Calculated properties

Si0.5Ge0.5(100)-(2×1), with one H on each dimer atom, surface Ge atom (bonded to H and 2 Ge, and to Al of the adsorbate; 0.3 Å above the adsorbate-free surface's top heavy atom) beside reacted Al(NMe2)3 (inserted into a surface Ge-Si bond), coverage 0.82 per nm² / HSE06 ΔSCF on r2SCAN+rVV10 geometries (remark: its lab check passed, but had no case like this; one random arrangement of the alloy; a 3p hole stands in for the 3d one; other products may be lower) / core-level Ge 3d5/2 binding energy (from the vacuum level of the adsorbate-free surface, calibrated to one measured line): 33.48 eV / core-level Ge 3d5/2 binding-energy shift (relative to the substrate's own line): -0.20 eV
H-covered Ge(100)-p(2×1) with all dimers doubly occupied (one H per dimer Ge), surface Ge atom (bonded to 3 Ge, and to Cl of the adsorbate; 0.1 Å below the adsorbate-free surface's top heavy atom) beside the adsorbed product of the step Ge-H* + BCl3 → Ge-Cl* + BHCl2, coverage 0.78 per nm² / r2SCAN ΔSCF on r2SCAN+rVV10 geometries (remark: a 3p hole stands in for the 3d one; the product may have lower forms) / core-level Ge 3d5/2 binding energy (from the vacuum level of the adsorbate-free surface, calibrated to one measured line): 34.25 eV / core-level Ge 3d5/2 binding-energy shift (relative to the substrate's own line): 0.59 eV / initial-state part of the Ge 3d5/2 shift (relative to the substrate's own line): 0.39 eV / final-state (screening) part of the Ge 3d5/2 shift (relative to the substrate's own line): 0.20 eV